Calculated properties

At the ωB97M-V/SMD//B3LYP-D4 with 12 explicit outer waters level, the aqueous equilibrium [Ga(NH3)2(H2O)4]³⁺ ⇌ [Ga(NH3)2(OH)(H2O)3]²⁺ + H⁺ (remark: this method missed its lab check; the method's mean absolute error on like measurements is 1.6 log units) shows an ionisation constant pKa at 25 °C of 2.3 and a standard Gibbs free energy of reaction at 25 °C of 13.4 kJ/mol.

According to harmonic transition-state theory on r2SCAN+rVV10//rev-vdW-DF2, Al(CH₃)₂Cl(ads) → Al(CH₃)Cl(ads) + CH₃(ads) on Ni(111) (remark: the same calculation in rev-vdW-DF2 missed its lab check on barriers; it probably has a faster way to split) has a base-10 logarithm of the per-site reverse rate constant in s⁻¹ at 300 °C and unit coverages of 9.2 and a log10 of the reaction probability per gas-surface collision at 300 °C of 0.0.